Simulation summary

At the r²SCAN level, KCu₃V₄O₁₂ (R3̄) shows a net spin moment of 0.15 μB/atom.

According to LDA+U, Eu3HgSTe3 (R3m) has a net spin moment of 2.63 μB/atom.

According to r²SCAN, UFe₂In (Fm3̄m) (remark: doubtful) has a net spin moment of 0.58 μB/atom.

At the HSE level, PrRuSi (P4/nmm) shows a net spin moment of 0.81 μB/atom.

According to LDA, SnV₂S₅Te (P3m1) has a net spin moment of 0.06 μB/atom.

According to r2SCAN+rVV10, FePdSe4 (C2/m) (spins up-up-down) has a net spin moment of 0.13 μB/atom.

At the WC level, Re₇Fe (Fm3̄m) shows a net spin moment of 0.10 μB/atom.

According to GGA-PBEsol, Zn₇CuO₈ (P4/mmm) (+2% biaxial strain in the (110) plane) has a net spin moment of 0.03 μB/atom.